compound, space group, functional, energy relative to the composition-weighted average of GaP and InP in their F-43m forms [meV per atom]
CuAu-ordered In0.5Ga0.5P, P-4m2, AM05, 25.18